Simulation summary

Task: estimate the LDA result for monolayer Ga2Se3 in the α-In2Se3 structure (in a form with sixfold metals and the middle anion centred (AbCaB), on the polar form's lattice) (remark: not checked against measurements; the gap closes away from the polar form, so it's sensitive to the k-mesh).
Answer: energy relative to the polar phase 339.89 meV per 5-atom cell

Task: estimate the r2SCAN+rVV10 result for the In2Se3 monolayer (α-In2Se3 type) (lowest form kept from a search in a 2×1 cell, on the polar form's lattice, space group P1) (remark: not checked against measurements; only roughly relaxed, and may have returned to the polar or another known form).
Answer: energy relative to the polar phase 4.00 meV per 5-atom cell, magnitude of the electrostatic potential step across it 0.100 V and vertical centre-to-centre distance between the highest and lowest atoms 6.42 angstrom